Computed values

## CrFePt₂ in Pmm2, orthorhombic
MACE-MPA-0 (machine-learned potential) results
remark: not the ground state
volume: 14 Å³/atom